When Zn on Zr's site in ZrO2 [P42/nmc] is calculated with DFT (r2SCAN) (remark: this charge state isn't settled), the distance from the Zn atom to its nearest neighbour, O (charge +3) is 1.91 Å, the displacement of the Zn atom from the lattice site (charge +3) is 0.69 Å, the distance from the Zn atom to its nearest neighbour, O (charge +1) is 1.95 Å and the displacement of the Zn atom from the lattice site (charge +1) is 0.28 Å.